DFT (r2SCAN) gives Zr2LaNaO6 (space group Imm2) a theoretical band-gap energy of 4.3 eV.
PBE0 gives Zr3SiO8 (space group P-43m) a theoretical band-gap energy of 6.5 eV.